Bi4S3Se3 (Pm), 2D sheet, 1 monolayer
functional: PBE0@PBE
ionization energy: 6.14 eV

Ti2AlC MAX phase (P63/mmc), neutral Al vacancy, 32-atom cell
functional: DFT (r2SCAN)
mean density of states in a window of roughly ±0.4 eV centred on E_F: 0.461 states/eV per atom

BiSbSTe2 (R3m)
functional: PBE+D3(BJ)
ΔH_f: -0.21 eV atom⁻¹

NiSi (nickel monosilicide) (Pmmn), (010) surface, d_slab = 9.8 Å
functional: DFT-PBEsol
WF: 4.97 eV
experimental value: NiSi (Pnma): work function 4.82 eV

1T-platinum diselenide, neutral interstitial selenium (Se_i), biaxially strained by +1.6% in the (0001) plane, supercell of 27 atoms, platinum-rich
functional: DFT-PBE
remark: doubtful: it includes the strain energy of another functional's geometry
E_f: 4.15 eV

AlGa3SbAs3 (R3m)
functional: optB88-vdW
remark: doubtful: it includes the strain energy of another functional's geometry
mixing energy relative to Al4SbAs3 and Ga4SbAs3 in the P-43m structure: 3.028 meV/atom

Ti-Co compound TiCo (Pm-3m), (110) surface, d_slab = 12.5 Å
functional: DFT-PBEsol
specific surface energy: 1.99 J m⁻²

InBP2 (R3m), sulfur-on-phosphorus substitution (SP) (3-fold site), 1 in every 14, with -1% equibiaxial strain parallel to (0001) in the ordered crystal's frame
functional: DFT-PBE
a: 3.646 Å
length of lattice vector c: 18.99 Å
mean dopant–neighbour distance over the 3 closest atoms: 2.451 Å
relative change in mean atomic volume: -0.088 %

GaBO2S (Ima2), (010) surface, 9.0 Å film
functional: MACE-MPA-0 (machine-learned potential)
specific surface energy: 0.27 J m⁻²

Ti2GeSi3 (P2)
functional: DFT-PBE
mean density of states in a window of roughly ±0.4 eV centred on E_F: 0.363 states/eV per atom

cobalt nickel silicide (CoNi4Si10) (C2/m), (100) surface, d_slab = 11.0 Å
functional: vdW-DF2
specific surface energy: 1.01 J m⁻²

gamma-potassium nitrate, strontium-on-potassium substitution (SrK), sublattice concentration 1/7
functional: DFT-PBEsol
remark: doubtful: it includes the strain energy of another functional's geometry
substitution energy: -1.14 eV